Calculated properties

Ga$_3$Al$_4$BN$_8$ (Cm, no. 8) was studied in DSH, where its computed largest E$_g$ near the Fermi energy equals 4.949 eV and its computed energy gap between occupied and unoccupied states equals 4.949 eV. Within DFT-PBEsol, Sb substituting for Cd in CdSe (Fm-3m) (1 in 16) is found to have a N(E) within ~0.4 eV of E$_F$ of 0.090 states/eV per atom.